Simulation summary

Within HSE06, a neutral Zr vacancy (13-fold site) in monoclinic Zr₄Zn₂In₅ (space group P2/m, monoclinic) (33-atom cell, from the pure elements) (remark: doubtful: it includes the strain energy of another functional's geometry) is found to have a defect formation enthalpy ΔH_f of 2.35 eV. Within PBEsol0, a neutral Ca self-interstitial in tetragonal Cs₂CaH₄ (space group I4/mmm, tetragonal) (35-atom cell) (remark: doubtful: the moment doesn't fit the electron count, so bands are partly filled on this k-mesh) is found to have a theoretical largest eigenvalue gap in the neighborhood of the Fermi level of 3.514 eV, a theoretical electronic gap between occupied and empty levels of 0.000 eV, a M_tot per cell of 1 μB and a largest atomic spin magnetic moment of 0.130 μB. U2N2ICl (space group P4mm) was studied in GGA-PBEsol, where its volume equals 20.5 A^3/atom. Au-site Ga (8-fold site) in tetragonal Ba₃LaAu₄ (space group P4/mmm, tetragonal) (1 in 16) was studied in r²SCAN, where its a-axis lattice constant equals 3.927 angstrom, its cell length c equals 15.87 angstrom, its mean distance between the dopant and its 8 nearest neighbours equals 3.439 angstrom and its relative change in volume per atom equals 0.499 %. tetragonal Nb₁₄VPt (space group P4/mmm, tetragonal) was studied in GGA-PBEsol, where its near-Fermi-level density of states (DOS, window half-width ≈ 0.4 eV) equals 1.046 states/eV per atom. tetragonal PtRh₂S₄ (space group I4₁/amd, tetragonal) was studied in r²SCAN, where its a-axis lattice constant equals 7.035 angstrom and its cell length c equals 9.697 angstrom. Within HSE06, the hexagonal LaRuZn (101̄0) surface (space group P6̄2m, hexagonal) (6.0 Å film) is found to have an E_vac − E_F of 2.74 eV. Within r2SCAN+SOC, monoclinic SnGe₆Si (space group Cm, monoclinic) is found to have a near-Fermi-level density of states (DOS, window half-width ≈ 0.4 eV) of 0.033 states/eV per atom. Within HISS, the (110) surface of MgCdSSe (space group P4/mmm) (8.2 Å film) (remark: doubtful: this k-mesh is coarse for a metal) is found to have an IP of 5.49 eV. Within BEEF-vdW, Bi substituting for Ge in a sheet of TaGeTe4 (1 in 6) (remark: doubtful: the cells may differ in a second way, such as a distortion that only some of them made, so their differences needn't come from the stated change) is found to have an E_vac − E_F of 4.78 eV. Within rev-vdW-DF2, monoclinic Bi₈Te₉S₃ (space group Pm, monoclinic) is found to have a volume of 33.2 A^3/atom. the rhombohedral LaCrAs₂ (112̄0) surface (space group R3̄m, rhombohedral) (4.0 Å film) was studied in MACE-MPA-0 (machine-learned potential), where its E_surf equals 0.84 J m-2. Se-site Te in cubic Mg₃ZnSe₄ (space group P4̄3m, cubic) (1 in 16) was studied in SevenNet-0 (machine-learned potential), where its energy of substitution equals 0.75 eV. orthorhombic CoGaGe (space group Pnma, orthorhombic) was studied in HSE06, where its formation energy per atom equals 0.01 eV/atom. In-site Ga (site 2 of 2) in tetragonal AuAg₁₅In₄ (space group P4/mmm, tetragonal) (1 in 8) was studied in LDA, where its near-Fermi-level density of states (DOS, window half-width ≈ 0.4 eV) equals 0.309 states/eV per atom. Within r²SCAN, the (001) surface of NbIr2 (space group I41/amd) (6.0 Å film) is found to have a mean nearest-neighbour distance of 2.721 angstrom, a slab thickness between the outermost nuclei of 3.888 angstrom and a shortest nearest-neighbor distance of 2.705 angstrom.